First-principles data

Calculations on tetragonal Ti$_2$ZnIn (space group P4/mmm, no. 123) with RPA@r2SCAN yield a formation enthalpy of -0.21 eV atom⁻¹.